compound	system	theory	remark	energy relative to the polar o-phase (Pca2_1) [meV per formula unit]
monoclinic Hf0.5Zr0.5O2 (P21/c) containing W substituents at 6.25% of cation sites, with charge neutrality kept by cation vacancies at 3.12% of cation sites	unstressed, disorder represented by a single Zr15Hf14W2O64 quasirandom cell	r2SCAN+rVV10	not checked against measurements	-30.8
tetragonal (P42/nmc) ZrO2 with La on 3.12% of the cation sites, Ga on 3.12% of the cation sites and compensating vacancies on 1.56% of the O sites	stress-free, one quasi-random Zr30LaGaO63 cell	HSE06 on r2SCAN+rVV10 geometries	the same calculation in r2SCAN+rVV10 missed its lab check	-11.1